Relaxed structures from a DFT study of CH4 adsorbed on amorphous Ta2O5 with 4.7 OH per nm²

They can include metastable forms and reference structures, such as a clean host or a free molecule. Learned potentials proposed many of the starting structures, and made any amorphous part.

A slab (CH16O66Ta24), relaxed in r2SCAN+rVV10 with the first 49 atoms held:
107
Lattice="11.1278 0 0 -0.443 11.4116 0 0 0 29" pbc="T T F"
H 3.724 9.519 5
H 2.882 7.387 5.176
O 2.842 9.295 5.318
O 2.924 6.495 5.567
H 0.595 9.244 5.573
H 1.855 0.684 6.546
O 0.745 9.534 6.479
H 6.773 5.905 6.679
O 9.882 7.999 6.74
O 7.698 6.181 6.752
O 4.599 10.291 6.785
O 2.536 0.328 7.125
O 4.84 5.154 7.054
Ta 2.679 9.712 7.248
Ta 3.183 6.081 7.387
O 7.596 0.341 7.471
O 9.711 10.951 7.577
H 5.228 4.593 7.747
O 1.61 5.16 7.701
O 10.525 2.332 7.774
O 10.202 5.142 7.752
Ta 9.133 6.652 7.841
O 3.209 7.957 7.753
Ta 5.841 0.005 8.033
O 1.934 2.64 7.963
Ta 10.502 9.309 8.037
O 4.866 1.625 8.154
Ta 9.224 1.087 8.33
Ta 0.371 3.85 8.551
O 7.918 2.576 8.663
O 1.227 9.525 8.707
Ta 3.028 1.444 8.814
O 8.508 8.423 8.819
O 3.427 10.754 8.916
O -0.254 7.551 9.128
O 3.652 5.793 9.381
O 8.093 5.995 9.474
O 5.946 4.169 9.618
O 5.814 10.594 9.649
Ta 7.89 4.029 9.814
O 9.86 3.814 9.904
O 9.649 0.663 10.041
O 5.704 8.032 9.97
O 10.435 9.963 10.014
O 1.763 1.004 10.234
O 3.557 2.826 10.165
O 1.224 3.877 10.188
Ta 7.494 7.897 10.373
O 2.809 8.551 10.393
Ta 0.811 8.426 10.545
Ta 4.327 4.614 10.552
Ta 4.376 9.513 10.613
Ta -0.206 11.405 11.215
O 1.218 6.758 11.401
O 7.704 9.411 11.463
O 3.755 11.202 11.517
O -0.043 2.033 11.557
O 8.01 3.509 11.587
Ta 1.952 2.716 11.714
O 10.2 8.1 11.715
O 0.993 9.981 11.724
O 5.369 5.524 11.886
Ta 10.042 3.594 11.975
O 2.923 4.594 11.95
O 9.953 5.433 11.997
O 7.692 6.828 12.002
O 4.822 9.002 12.344
O 3.565 2.279 12.685
O 9.704 11.112 12.694
O 1.617 0.868 12.756
O 0.792 3.925 12.839
Ta 1.75 5.84 13.016
Ta 3.46 0.368 13.084
Ta 9.654 7.022 13.086
O 3.071 7.158 13.209
Ta 8.2 10.156 13.156
O 6.705 11.302 13.243
Ta 6.479 5.963 13.328
O 9.408 3.171 13.754
O 0.154 6.668 13.911
O 8.653 8.49 13.969
O 2.893 10.065 14.02
Ta 3.994 8.53 14.148
O 8.329 5.685 14.16
O 6.278 4.3 14.266
O 5.662 7.259 14.276
O 4.825 0.782 14.46
O 2.343 5.278 14.814
Ta 8.02 3.786 14.861
Ta 6.527 0.348 15.059
O 5.416 9.697 15.139
O 7.36 2.046 15.227
H 0.88 2.28 15.206
O 8.001 10.757 15.171
H 2.657 2.386 15.343
H 1.892 4.582 15.301
H 6.092 9.099 15.481
H 1.8 0.89 15.811
C 1.749 1.979 15.791
H 2.981 6.875 15.764
O 3.335 7.785 15.764
H 8.396 10.301 15.918
O 8.546 4.229 16.619
H 1.665 2.341 16.815
O 6.366 0.174 16.967
H 8.453 3.667 17.393
H 5.495 10.86 17.426

A slab (CH16O66Ta24), relaxed in r2SCAN+rVV10 with the first 49 atoms held:
107
Lattice="11.1278 0 0 -0.443 11.4116 0 0 0 29" pbc="T T F"
H 3.724 9.519 5
H 2.882 7.387 5.176
O 2.842 9.295 5.318
O 2.924 6.495 5.567
H 0.595 9.244 5.573
H 1.855 0.684 6.546
O 0.745 9.534 6.479
H 6.773 5.905 6.679
O 9.882 7.999 6.74
O 7.698 6.181 6.752
O 4.599 10.291 6.785
O 2.536 0.328 7.125
O 4.84 5.154 7.054
Ta 2.679 9.712 7.248
Ta 3.183 6.081 7.387
O 7.596 0.341 7.471
O 9.711 10.951 7.577
H 5.228 4.593 7.747
O 1.61 5.16 7.701
O 10.525 2.332 7.774
O 10.202 5.142 7.752
Ta 9.133 6.652 7.841
O 3.209 7.957 7.753
Ta 5.841 0.005 8.033
O 1.934 2.64 7.963
Ta 10.502 9.309 8.037
O 4.866 1.625 8.154
Ta 9.224 1.087 8.33
Ta 0.371 3.85 8.551
O 7.918 2.576 8.663
O 1.227 9.525 8.707
Ta 3.028 1.444 8.814
O 8.508 8.423 8.819
O 3.427 10.754 8.916
O -0.254 7.551 9.128
O 3.652 5.793 9.381
O 8.093 5.995 9.474
O 5.946 4.169 9.618
O 5.814 10.594 9.649
Ta 7.89 4.029 9.814
O 9.86 3.814 9.904
O 9.649 0.663 10.041
O 5.704 8.032 9.97
O 10.435 9.963 10.014
O 1.763 1.004 10.234
O 3.557 2.826 10.165
O 1.224 3.877 10.188
Ta 7.494 7.897 10.373
O 2.809 8.551 10.393
Ta 0.811 8.426 10.545
Ta 4.327 4.614 10.552
Ta 4.377 9.513 10.613
Ta -0.206 11.405 11.215
O 1.217 6.758 11.402
O 7.704 9.411 11.463
O 3.755 11.202 11.517
O -0.043 2.033 11.557
O 8.009 3.509 11.587
Ta 1.952 2.716 11.714
O 10.2 8.1 11.715
O 0.993 9.981 11.724
O 5.369 5.524 11.886
Ta 10.042 3.594 11.975
O 2.923 4.594 11.951
O 9.953 5.433 11.997
O 7.692 6.828 12.002
O 4.822 9.002 12.344
O 3.565 2.279 12.685
O 9.703 11.112 12.694
O 1.617 0.868 12.756
O 0.792 3.925 12.839
Ta 1.75 5.84 13.016
Ta 3.46 0.368 13.084
Ta 9.654 7.022 13.086
O 3.071 7.158 13.209
Ta 8.2 10.156 13.156
O 6.705 11.302 13.243
Ta 6.479 5.963 13.328
O 9.408 3.171 13.754
O 0.154 6.667 13.911
O 8.653 8.49 13.969
O 2.893 10.065 14.02
Ta 3.994 8.53 14.148
O 8.329 5.685 14.16
O 6.277 4.3 14.265
O 5.662 7.259 14.276
O 4.824 0.782 14.46
O 2.342 5.279 14.815
Ta 8.02 3.786 14.861
Ta 6.526 0.348 15.059
O 5.415 9.697 15.139
O 7.359 2.046 15.227
H 0.882 2.282 15.205
O 8 10.756 15.171
H 2.658 2.399 15.335
H 1.887 4.588 15.304
H 6.091 9.099 15.482
H 1.812 0.901 15.815
C 1.754 1.99 15.788
H 2.978 6.875 15.762
O 3.333 7.785 15.763
H 8.396 10.301 15.918
O 8.545 4.229 16.619
H 1.672 2.358 16.81
O 6.365 0.174 16.967
H 8.452 3.668 17.393
H 5.495 10.86 17.426

A slab (CH16O66Ta24), relaxed in r2SCAN+rVV10 with the first 49 atoms held:
107
Lattice="11.1278 0 0 -0.443 11.4116 0 0 0 29" pbc="T T F"
H 3.724 9.519 5
H 2.882 7.387 5.176
O 2.842 9.295 5.318
O 2.924 6.495 5.567
H 0.595 9.244 5.573
H 1.855 0.684 6.546
O 0.745 9.534 6.479
H 6.773 5.905 6.679
O 9.882 7.999 6.74
O 7.698 6.181 6.752
O 4.599 10.291 6.785
O 2.536 0.328 7.125
O 4.84 5.154 7.054
Ta 2.679 9.712 7.248
Ta 3.183 6.081 7.387
O 7.596 0.341 7.471
O 9.711 10.951 7.577
H 5.228 4.593 7.747
O 1.61 5.16 7.701
O 10.525 2.332 7.774
O 10.202 5.142 7.752
Ta 9.133 6.652 7.841
O 3.209 7.957 7.753
Ta 5.841 0.005 8.033
O 1.934 2.64 7.963
Ta 10.502 9.309 8.037
O 4.866 1.625 8.154
Ta 9.224 1.087 8.33
Ta 0.371 3.85 8.551
O 7.918 2.576 8.663
O 1.227 9.525 8.707
Ta 3.028 1.444 8.814
O 8.508 8.423 8.819
O 3.427 10.754 8.916
O -0.254 7.551 9.128
O 3.652 5.793 9.381
O 8.093 5.995 9.474
O 5.946 4.169 9.618
O 5.814 10.594 9.649
Ta 7.89 4.029 9.814
O 9.86 3.814 9.904
O 9.649 0.663 10.041
O 5.704 8.032 9.97
O 10.435 9.963 10.014
O 1.763 1.004 10.234
O 3.557 2.826 10.165
O 1.224 3.877 10.188
Ta 7.494 7.897 10.373
O 2.809 8.551 10.393
Ta 0.811 8.428 10.544
Ta 4.327 4.613 10.552
Ta 4.379 9.512 10.611
Ta -0.209 11.405 11.217
O 1.215 6.761 11.403
O 7.704 9.413 11.457
O 3.764 11.203 11.51
O -0.041 2.031 11.561
O 8.01 3.507 11.586
Ta 1.953 2.717 11.716
O 10.2 8.102 11.717
O 0.99 9.982 11.729
O 5.367 5.525 11.886
Ta 10.042 3.594 11.975
O 2.921 4.595 11.952
O 9.95 5.434 11.996
O 7.69 6.825 11.999
O 4.827 8.996 12.341
O 3.572 2.28 12.678
O 9.695 11.113 12.688
O 1.623 0.87 12.771
O 0.792 3.927 12.839
Ta 1.748 5.842 13.015
Ta 3.469 0.371 13.078
Ta 9.649 7.022 13.084
O 3.077 7.151 13.208
Ta 8.191 10.156 13.155
O 6.682 11.286 13.243
Ta 6.478 5.962 13.328
O 9.405 3.171 13.751
O 0.149 6.668 13.91
O 8.625 8.482 13.955
O 2.909 10.063 14.002
Ta 4.002 8.526 14.144
O 8.326 5.683 14.159
O 6.275 4.297 14.259
O 5.661 7.253 14.283
O 4.813 0.785 14.472
H 0.245 9.661 14.6
O 2.326 5.29 14.823
Ta 8.016 3.783 14.858
Ta 6.519 0.345 15.061
O 5.415 9.693 15.148
O 7.352 2.044 15.219
O 7.999 10.766 15.163
H 1.833 4.638 15.329
H 6.095 9.1 15.49
C 0.122 9.777 15.676
H 2.951 6.891 15.756
O 3.314 7.798 15.759
H 8.454 10.358 15.904
H -0.183 10.802 15.891
H 10.499 9.073 16.036
H 1.073 9.562 16.159
O 8.54 4.223 16.617
O 6.366 0.176 16.969
H 8.426 3.67 17.394
H 5.519 10.856 17.439

A slab (CH16O66Ta24), relaxed in r2SCAN+rVV10 with the first 49 atoms held:
107
Lattice="11.1278 0 0 -0.443 11.4116 0 0 0 29" pbc="T T F"
H 3.724 9.519 5
H 2.882 7.387 5.176
O 2.842 9.295 5.318
O 2.924 6.495 5.567
H 0.595 9.244 5.573
H 1.855 0.684 6.546
O 0.745 9.534 6.479
H 6.773 5.905 6.679
O 9.882 7.999 6.74
O 7.698 6.181 6.752
O 4.599 10.291 6.785
O 2.536 0.328 7.125
O 4.84 5.154 7.054
Ta 2.679 9.712 7.248
Ta 3.183 6.081 7.387
O 7.596 0.341 7.471
O 9.711 10.951 7.577
H 5.228 4.593 7.747
O 1.61 5.16 7.701
O 10.525 2.332 7.774
O 10.202 5.142 7.752
Ta 9.133 6.652 7.841
O 3.209 7.957 7.753
Ta 5.841 0.005 8.033
O 1.934 2.64 7.963
Ta 10.502 9.309 8.037
O 4.866 1.625 8.154
Ta 9.224 1.087 8.33
Ta 0.371 3.85 8.551
O 7.918 2.576 8.663
O 1.227 9.525 8.707
Ta 3.028 1.444 8.814
O 8.508 8.423 8.819
O 3.427 10.754 8.916
O -0.254 7.551 9.128
O 3.652 5.793 9.381
O 8.093 5.995 9.474
O 5.946 4.169 9.618
O 5.814 10.594 9.649
Ta 7.89 4.029 9.814
O 9.86 3.814 9.904
O 9.649 0.663 10.041
O 5.704 8.032 9.97
O 10.435 9.963 10.014
O 1.763 1.004 10.234
O 3.557 2.826 10.165
O 1.224 3.877 10.188
Ta 7.494 7.897 10.373
O 2.809 8.551 10.393
Ta 0.811 8.428 10.544
Ta 4.327 4.613 10.552
Ta 4.379 9.512 10.611
Ta -0.209 11.405 11.217
O 1.215 6.761 11.403
O 7.703 9.413 11.458
O 3.764 11.203 11.51
O -0.041 2.031 11.561
O 8.009 3.507 11.586
Ta 1.953 2.717 11.716
O 10.2 8.102 11.717
O 0.99 9.982 11.729
O 5.367 5.526 11.886
Ta 10.042 3.594 11.976
O 2.921 4.595 11.951
O 9.95 5.433 11.996
O 7.689 6.825 11.999
O 4.827 8.997 12.341
O 3.571 2.281 12.678
O 9.695 11.112 12.689
O 1.623 0.87 12.771
O 0.791 3.927 12.839
Ta 1.748 5.842 13.014
Ta 3.469 0.371 13.077
Ta 9.648 7.022 13.084
O 3.076 7.151 13.207
Ta 8.191 10.156 13.156
O 6.684 11.287 13.243
Ta 6.477 5.963 13.328
O 9.405 3.171 13.752
O 0.149 6.668 13.91
O 8.627 8.483 13.956
O 2.909 10.064 14.002
Ta 4.001 8.526 14.145
O 8.326 5.683 14.159
O 6.275 4.297 14.259
O 5.661 7.254 14.284
O 4.812 0.785 14.471
H 0.272 9.624 14.611
O 2.327 5.289 14.822
Ta 8.015 3.783 14.858
Ta 6.519 0.346 15.061
O 5.414 9.693 15.148
O 7.352 2.044 15.22
O 7.997 10.765 15.164
H 1.835 4.636 15.327
H 6.095 9.1 15.488
C 0.118 9.807 15.673
H 2.95 6.891 15.756
O 3.313 7.798 15.759
H -0.21 10.837 15.814
H 8.452 10.357 15.904
H 10.498 9.113 16.058
H 1.059 9.642 16.193
O 8.538 4.224 16.617
O 6.365 0.177 16.969
H 8.423 3.673 17.395
H 5.518 10.856 17.437
